{"compound": "HfAl2O5 in non-crystalline form", "system": "reaction Al-O + HF → Al-F + H-O of one molecule with one Al-O bond, at one 1.8 Å bond picked for a low transition state, with the attacked Al bonded to 4 O, and the leaving O to 3 Al at angles of 120° and 131° to the bond, before the molecule comes", "method": "r2SCAN+rVV10", "remark": "a learned potential made the glass", "Bader charge on the attacked Al atom [e]": 2.50, "Bader effective charge of the departing O atom [e]": -1.67}
{"compound": "amorphous SiO2 with 4.1×10¹⁴ OH/cm²", "system": "reaction Ru(acac)2(CO)2 → Ru(acac)2(CO)* + CO (Ru(acac)2(CO)2 = bis(acetylacetonato)dicarbonylruthenium), 10 Pa gas pressure, 1.45 nm² cell", "method": "transition-state theory on optB88-vdW//r2SCAN+rVV10", "remark": "r2SCAN+rVV10 missed its lab check on sticking probabilities; one patch of a glass that a learned potential made; the slab has a lower form; with estimated vibrations", "log10 of the rate constant from the adsorbed state in s⁻¹ at 250 °C": -6.3}